Computed values

When zeta-V2O5 is calculated with r²SCAN+U, the density is 3.46 g/cm³ and the energy above competing phases is 33 meV/atom. Experiment gives V2O5 (Pmmn) a density of 3.357 g/cm³.

When K2ZnNiO4 (space group P2/c) is calculated with r2SCAN, the density is 4.65 g/cm³, the energy above competing phases is 80 meV/atom and the cohesive energy is 3.71 eV/atom.

When orthorhombic Mg3Sc7N9 (space group No. 38) is calculated with r2SCAN, the density is 3.81 g/cm³, the energy above competing phases is 123 meV/atom and the cohesive energy is 5.75 eV/atom.

We ran r2SCAN on hexagonal Hf3SnN2 (space group No. 194) and found that its density is 12.71 g/cm³, its cohesive energy is 6.68 eV/atom and its states at Fermi level is 0.243 per eV per atom.